Calculated properties

formula; system; theory; remark; result
free-standing (111) slab of polar orthorhombic (Pca21) ZrO₂ with 5 cation layers; polar axis along c, each face with 1 extra O in peroxide form per 46 Å² surface cell; r²SCAN on r²SCAN+rVV10 geometries; "not checked against measurements; includes the effect of the field from its faces' net charge; it may have no barrier to the lower form; only metastable"; "slab energy in excess of the bulk crystal and free O₂ at 0 K, divided by the total area of both surfaces 1.467 J m-2; formation energy relative to monoclinic P21/c bulk and gas-phase O₂ at 0 K 469.0 meV per cation; E_ads per O bound as peroxide (vs. bare film + O₂, negative if favorable) 0.339 eV"
free-standing (011) slab of polar orthorhombic (Pca21) Hf₀.₅Zr₀.₅O₂ with 5 cation layers; clean slab, c as the polar axis, Hf layers alternating with Zr layers; r²SCAN on r²SCAN+rVV10 geometries; "not checked against measurements; includes the effect of the field from its faces' net charge; it may have no barrier to the lower form; only metastable"; "surface excess energy per unit area relative to the parent crystal, averaged over both sides 1.775 J m-2; energy with respect to the bulk monoclinic (P21/c) phase 885.2 meV per cation"
free-standing (111) slab of polar orthorhombic (Pca21) HfO₂ with 3 cation layers; polar c direction, relaxed lateral lattice parameters, as-cut area basis, both faces bare; LDA on r²SCAN+rVV10 geometries; "not checked against measurements; includes the effect of the field from its faces' net charge"; "surface excess energy per unit area relative to the parent crystal, averaged over both sides 1.469 J m-2; energy with respect to the bulk monoclinic (P21/c) phase 734.8 meV per cation"